{"formula": "FeMn3Ni3", "sg": "R3m", "case": "+0.8% uniaxial strain along [0001]", "xc": "PET-MAD-S 1.6 (machine-learned potential)", "volume [Å³ per atom]": 10.4}
{"formula": "Pb2SnS2Te", "sg": "I4/mmm", "xc": "rMS-RPBEl", "volume [Å³ per atom]": 28.7}
{"formula": "IrRbS₂", "sg": "P-3m1, no. 164", "xc": "GGA-PBEsol", "volume [Å³ per atom]": 21.0}
{"formula": "Ru₅Cu₂Ag", "sg": "Cm, no. 8", "xc": "HSE", "volume [Å³ per atom]": 13.5}
{"formula": "Fe₆MnGe", "sg": "P-6m2, no. 187", "case": "+1.2% [11-20] uniaxial strain", "xc": "SevenNet-0 (machine-learned potential)", "volume [Å³ per atom]": 11.6}
{"formula": "NbOF₂", "sg": "P4/mmm, no. 123", "xc": "GGA-PBEsol", "volume [Å³ per atom]": 15.8}
{"formula": "Al₅Ga₃PAs₇", "sg": "R3m, no. 160", "case": "pressure: 4.5 GPa", "xc": "GFN1-xTB (tight binding)", "volume [Å³ per atom]": 21.1}
{"formula": "Ba2AgAuIn", "sg": "Imm2", "case": "+2.4% uniaxial strain along [010]", "xc": "r²SCAN", "volume [Å³ per atom]": 31.4}